First-principles data

Compound & Symmetry & System & Theory & Remark & Result \\
\hline
SbSi$_{2}$As$_{9}$Te$_{3}$Se$_{3}$ & R3, #146 & interstitial H (H$_{\mathrm{i}}$) & r²SCAN+rVV10, against HSE06's band edges & relaxed again to a c axis 7% shorter than its try's & donor level below the CBM 0.63 eV; acceptor ionization energy ΔE$_{A}$ from the valence band edge 0.43 eV; deepest defect level measured from the nearest band edge 0.43 eV; formation energy of interstitial H⁺ with the Fermi level at the valence band maximum (H$_{2}$ gas reference) 0.74 eV \\
AgPN$_{2}$ & I-42d, #122 & Pd atom occupying an Ag lattice site (PdAg) & r²SCAN, against HSE06's band edges & - & donor level below the CBM 2.53 eV; acceptor ionization energy ΔE$_{A}$ from the valence band edge 2.53 eV; deepest defect level measured from the nearest band edge 0.84 eV; peak position of the acceptor luminescence band 2.06 eV; classical capture barrier 2.31 eV \\
CuInTe2 & I-42d & interstitial H & r²SCAN, against HSE06's band edges & - & donor level below the CBM 0.35 eV; acceptor ionization energy ΔE$_{A}$ from the valence band edge 0.62 eV; deepest defect level measured from the nearest band edge 0.35 eV; E$_{f}$(H_i⁺, E$_{F}$ = E$_{VBM}$) 1.37 eV \\
In$_{2}$WO$_{6}$ & P2$_{1}$2$_{1}$2$_{1}$, #19 & interstitial H (H$_{\mathrm{i}}$) & r²SCAN, against HSE06's band edges & - & donor level below the CBM 0.63 eV; deepest defect level measured from the nearest band edge 0.63 eV; formation energy of interstitial H⁺ with the Fermi level at the valence band maximum (H$_{2}$ gas reference) -2.82 eV \\